Hf3 S7 Se1 Ta1 [P3m1, No. 156], Br dopant on a S site (Br_S) (site 4 of 7), 1 in 28; HSE06+D3(BJ) (remark: doubtful: the average over energy may be far from the value at the Fermi level itself, and can even change the other way); density of states within about 0.4 eV of the Fermi level: 0.121 states/eV per atom
Y5Ru2Au [Fmmm], neutral Y-on-Ru antisite (site 2 of 2), 32-atom cell; MS1; density of states within about 0.4 eV of the Fermi level: 0.886 states/eV per atom
Al1 C2 Ta2 W1 [P3m1, No. 156], neutral Al monovacancy (V_Al) (next to 6 Al, 3 Ta and 3 W), 48-atom cell; r2SCAN+SOC; density of states within about 0.4 eV of the Fermi level: 0.318 states/eV per atom
Al4 Co3 Cu1 [P4/mmm, No. 123]; LAK; density of states within about 0.4 eV of the Fermi level: 0.357 states/eV per atom
Mn1 Nb1 Pt14 [P4/mmm, No. 123]; r²SCAN; density of states within about 0.4 eV of the Fermi level: 0.946 states/eV per atom; spin polarisation near the Fermi level: 6.46 %; largest spin moment on one atom: 4.020 μB
CuAu-type NbIr, Cd dopant on an Ir site (Cd_Ir), 1 in 16; r²SCAN; density of states within about 0.4 eV of the Fermi level: 0.715 states/eV per atom
B1 Ge2 Hf6 [P31m, No. 157]; HSE; density of states within about 0.4 eV of the Fermi level: 0.411 states/eV per atom
Zr2Pt3NiSi4 [P-4m2], neutral Pt vacancy (5-fold site), 40-atom cell; GGA-PBEsol; density of states within about 0.4 eV of the Fermi level: 0.469 states/eV per atom
Co1 Mn2 Ni8 Pt1 [P2/m, No. 10], Al dopant on a Ni site (Al_Ni) (site 2 of 5), 6.25% Al; GGA-PBEsol; density of states within about 0.4 eV of the Fermi level: 1.318 states/eV per atom; spin polarisation near the Fermi level: -6.39 %; net spin moment of the cell: 21.63 μB; largest spin moment on one atom: 2.981 μB
ordered Ge0.75Si0.25 [R-3, No. 148], neutral interstitial Ge (Ge_i), 64-atom cell; HSEsol (remark: doubtful: the cell, or its vacuum, may be too small for this result); density of states within about 0.4 eV of the Fermi level: 0.197 states/eV per atom
Pt3 W1 [P6_3/mmc, No. 194], Mo dopant on a W site (Mo_W), 1 in 6; r2SCAN+SOC; density of states within about 0.4 eV of the Fermi level: 0.611 states/eV per atom
C1 W2 [P-31m, No. 162], Se dopant on a C site (Se_C) (site 1 of 2), 1 in 9; SOGGA; density of states within about 0.4 eV of the Fermi level: 0.538 states/eV per atom
L12 VCo3, Nb dopant on a Co site (Nb_Co), 8.33% Nb; HSE12; density of states within about 0.4 eV of the Fermi level: 0.345 states/eV per atom
S1 Sc4 [R-3m, No. 166]; OFR2; density of states within about 0.4 eV of the Fermi level: 1.323 states/eV per atom
C1 N2 Ti3 [P2_1/m, No. 11], Cl dopant on a C site (Cl_C), 1 in 4; HSE; density of states within about 0.4 eV of the Fermi level: 0.281 states/eV per atom
TaPt2Se5Te [Cm]; rev-vdW-DF2; density of states within about 0.4 eV of the Fermi level: 0.370 states/eV per atom
Cs1 Hf4 K3 Te8 [R3m, No. 160]; DFT-LDA; density of states within about 0.4 eV of the Fermi level: 0.500 states/eV per atom
Mo1 Re1 S8 Sn2 [P-6m2, No. 187]; r2SCAN+rVV10; density of states within about 0.4 eV of the Fermi level: 0.221 states/eV per atom
Al6 Co3 Pt1 Rh2 [Amm2, No. 38]; HSE; density of states within about 0.4 eV of the Fermi level: 0.254 states/eV per atom; largest spin moment on one atom: 1.516 μB
Nb1 O4 Ru1 [P-42_1m, No. 113], N dopant on an O site (N_O) (next to 1 Nb and 2 Ru), 1 in 16; r²SCAN; density of states within about 0.4 eV of the Fermi level: 0.310 states/eV per atom
AlB2-type ZrB2, Sb dopant on a Zr site (Sb_Zr), 12.5% Sb; AM05; density of states within about 0.4 eV of the Fermi level: 0.162 states/eV per atom
Pt7 Si2 Zn1 [I4/mmm, No. 139]; HSE; density of states within about 0.4 eV of the Fermi level: 0.300 states/eV per atom
Heusler MnRu2Sb, Cr dopant on a Mn site (Cr_Mn), 1 in 8; HSE; density of states within about 0.4 eV of the Fermi level: 0.271 states/eV per atom; spin polarisation near the Fermi level: 66.17 %; net spin moment of the cell: 32.23 μB; largest spin moment on one atom: 4.154 μB
AlB2 [P6/mmm], Ir substituting for Al, 1 in 24; DFT-LDA; density of states within about 0.4 eV of the Fermi level: 0.140 states/eV per atom